{"formula": "HfN (hafnium nitride)", "sg": "Fm-3m", "case": "Ar_i center, Ar on the N site with that N pushed off-site, p(Ar) = 1 bar, provided no compound forms", "xc": "r2SCAN", "remark": "not checked against measurements; the small cell strains the interstitial, raising its energy", "log₁₀ solubility of Ar (Ar/host atomic ratio) at 100 °C": -193.5, "log₁₀ solubility of Ar (Ar/host atomic ratio) at 400 °C": -110.2, "log₁₀ solubility of Ar (Ar/host atomic ratio) at 800 °C": -71.6}
{"formula": "Ir (iridium)", "sg": "Fm-3m", "case": "bound vacancy–argon pair, p(Ar) = 1 bar, vacancies in thermal equilibrium, compound formation neglected", "xc": "PBEsol on rescaled r2SCAN geometries", "remark": "not checked against measurements", "log₁₀ solubility of Ar (Ar/host atomic ratio) at 100 °C": -118.0, "log₁₀ solubility of Ar (Ar/host atomic ratio) at 400 °C": -68.3, "log₁₀ solubility of Ar (Ar/host atomic ratio) at 800 °C": -45.3}